Calculated properties

monoclinic Ga6N5P in Cm, Se(N) defect (site 3 of 5), 1 out of 10
functional: r²SCAN
ΔE_sub: 2.34 eV